We ran r²SCAN on a (401̄)-oriented surface of KPd₂Pb₂ intermetallic (C2/m) and found that its electron work function is 3.58 eV.